With r²SCAN+rVV10, we obtain for Mo(O$_{2}$)F$_{5}$ (space group Immm) a mean Bader charge (Mo) of 2.92 e, a mean Bader charge (O) of 0.00 e and a mean Bader charge (F) of -0.59 e.
Calculations on CaLaPd$_{4}$Al$_{2}$ (space group P$\bar{6}$m2) with r2SCAN meta-GGA yield a nearest neighbours (Pd–Al) of 2.59 Å, a nearest neighbours (Ca–Pd) of 3.04 Å and a nearest neighbours (La–Pd) of 3.12 Å.
With r2SCAN meta-GGA, we obtain for TiCo4Ir (space group F-43m) a sizes of spin moments (with spin-orbit coupling, Ti) of 0.64 μB, a sizes of spin moments (with spin-orbit coupling, Co) of 1.90 μB, a sizes of spin moments (with spin-orbit coupling, Ir) of 0.64 μB and a net spin moment (with spin-orbit coupling) of 6.97 μB per formula unit.
With r²SCAN+rVV10, we obtain for RbPdPS$_{4}$ (space group I4/mcm) a nearest neighbours (P–S) of 2.05 Å, a nearest neighbours (Pd–S) of 2.33 Å and a nearest neighbours (Rb–S) of 3.41 Å.
Calculations on Sr2YAlTe5 (space group Cmc21) with HSE06 hybrid DFT yield a calculated least direct gap of 1.90 eV, a calculated band gap with spin-orbit coupling of 1.50 eV and a calculated least direct gap with spin-orbit coupling of 1.63 eV.
With r2SCAN meta-GGA, we obtain for LiYbAs (space group Pnma) a shear modulus of 37.0 GPa, a Young's modulus of 88.1 GPa, a Poisson ratio of 0.19, a density of 7.10 g/cm³, a hydrostatic bulk modulus of 43.8 GPa and a universal anisotropy index of 1.1.
With r²SCAN+rVV10, we obtain for BaSrIrGe (space group R3m) an electrons per atom (filled shells, Ge 4p) of 3.3 and a band centre from the Fermi level (filled shells, Ge 4p) of -3.02 eV.
With r2SCAN meta-GGA, we obtain for Y$_{2}$Ni$_{4}$GaSn$_{3}$ (space group P$\bar{4}$m2) an electrons per atom (filled shells, Ga 4p) of 2.4, a band centre from the Fermi level (filled shells, Ga 4p) of -3.26 eV, an electrons per atom (filled shells, Sn 5s) of 1.4, a band centre from the Fermi level (filled shells, Sn 5s) of -8.02 eV, an electrons per atom (filled shells, Sn 5p) of 3.0 and a band centre from the Fermi level (filled shells, Sn 5p) of -3.15 eV.
With r²SCAN+rVV10, we obtain for C$_{8}$H$_{13}$NO$_{3}$S (space group P2$_{1}$) an energy above hull of 159 meV/atom, a cohesive energy of 4.50 eV/atom and a density of 1.41 g/cm³.
With r2SCAN meta-GGA, we obtain for Cu$_{5}$Zn$_{2}$Ga$_{2}$ (space group C2/m) an electrons per atom (filled shells, Cu 3d) of 9.8, a band centre from the Fermi level (filled shells, Cu 3d) of -3.48 eV, an electrons per atom (filled shells, Zn 3d) of 10, a band centre from the Fermi level (filled shells, Zn 3d) of -7.71 eV, an electrons per atom (filled shells, Ga 4s) of 1.4 and a band centre from the Fermi level (filled shells, Ga 4s) of -6.98 eV.
Calculations on CaPt$_{3}$AuB (space group P6/mmm) with r2SCAN meta-GGA yield a resistivity times mean free path along worst axis of 28.2 ×10⁻¹⁶ Ω m².
With r²SCAN+rVV10, we obtain for C$_{6}$H$_{20}$CuN$_{10}$ (space group P$\bar{1}$) an electron density of states mass of 11 m_e, an effective density of conduction states at 300 K of 9.6e+20 per cm³, a distance to the next conduction band of its spin of 2.45 eV, a distance to the conduction bottom of the other spin of 2.50 eV, a hole mass of 12 m_e and a hole density of states mass of 8.9 m_e.
Calculations on PbS$_{3}$O$_{10}$ (space group Pbcn) with r2SCAN meta-GGA yield an electron mass (along c) of 0.81 m_e, an electron mass (along b) of 1.1 m_e and an electron mass (along a) of 2.4 m_e.
With r²SCAN+rVV10, we obtain for Fr$_{2}$KTlBr$_{6}$ (space group Fm$\bar{3}$m) a field gradient Vzz (Fr) of 0.00 ×10²¹ V/m², a field gradient Vzz (K) of 0.00 ×10²¹ V/m², a field gradient Vzz (Tl) of 0.00 ×10²¹ V/m², a field gradient Vzz (Br) of 26.7 ×10²¹ V/m², a field gradient's asymmetry (Br) of 0.00 and a quadrupole coupling size (Br) of 199 MHz.
With r²SCAN+U+rVV10, we obtain for Na$_{2}$SrMnCl$_{6}$ (space group R3) a magnetisation of 0.23 T.
Calculations on Pr$_{2}$ThS$_{5}$ (space group Pnma) with r2SCAN meta-GGA yield a hole mass (along a) of 0.77 m_e, a hole mass (along c) of 0.96 m_e and a hole mass (along b) of 1.4 m_e.